crystal & symmetry & system & method & remark & result & experiment \\
\hline
L10 PtPd & P4/mmm & -1.5% biaxial strain in the (001) plane & revTPSS & - & lowest zone-center optical phonon frequency (negative if imaginary) 151.4 cm^-1 & - \\
tetragonal MoCSi & I4mm & ε_biax = +2% in the (001) plane & rSCAN & - & N(E) within ~0.2 eV of EF 0.677 states/eV per atom; ⟨vF⟩ 4.311 10⁵ m/s & - \\
hexagonal zinc telluride & P6₃mc & ε_biax = +2% in the (0001) plane, all other strains zero & DFT-LDA & - & theoretical lowest direct bandgap 0.885 eV & unstrained ZnTe (sphalerite, F-43m): band gap 2.25 eV (at Γ) \\
tetragonal La₂TiRuO₆ & P4/mmm & under an applied pressure of 8 GPa & GGA-PBEsol & - & volume 11.6 Å^3/atom & - \\
tetragonal Ga₄P₃Bi & P4̄m2 & - & rev-vdW-DF2 & - & theoretical energy band gap 0.00 eV & - \\
tetragonal LuScNiO₄ & I4mm & - & LAK & - & N(E) within ~0.2 eV of EF 0.087 states/eV per atom; near-EF spin polarization 6.59 %; highest spin magnetic moment among all atomic sites 1.598 μB & - \\
rhombohedral Ca₃CrGaO₆ & R3̄c & - & r2SCAN meta-GGA & - & highest spin magnetic moment among all atomic sites 2.870 μB & - \\
trigonal SnSi₃O₈ & P3m1 & - & r2SCAN meta-GGA & - & harmonic mean of the directional hole effective masses 2.172 m_0 & - \\
NaLiNi2O4 & C2/m & -1% biaxial strain in the (001) plane & GGA-PBE & - & highest spin magnetic moment among all atomic sites 0.709 μB; E_strain 1.498 meV/atom; average in-plane stress (σxx + σyy)/2 (tensile > 0) -2.463 GPa & - \\
trigonal SrAl₂Si₂ & P3̄m1 & under uniaxial strain of +2% in the [0001] direction & CHGNet 0.3.0 (machine-learned potential) & - & volume 23.0 Å^3/atom & - \\
epsilon-titanium hydride & I4/mmm & ε_biax = -0.5% in the (110) plane & GGA-PBEsol & without LO-TO splitting & highest Γ-point phonon frequency 1381 cm^-1 & - \\
Pb6OSe5 & C2/m & - & DFT-LDA & - & E_f -0.64 eV atom⁻¹ & - \\
tetragonal DyYN₂ & P4/mmm & - & LAK & - & magnetization M 1.26 μ_B/atom & - \\
monoclinic Sn₂Si₃ & C2/m & - & GFN1-xTB (tight binding) & - & volume 25.3 Å^3/atom & - \\
tungsten diselenide & - & 2D form & r2SCAN meta-GGA & without LO-TO splitting & highest Γ-point phonon frequency 307 cm^-1 & - \\
trigonal Al₄PAs₃ & P3m1 & - & SevenNet-0 (machine-learned potential) & - & E_f -0.52 eV atom⁻¹ & - \\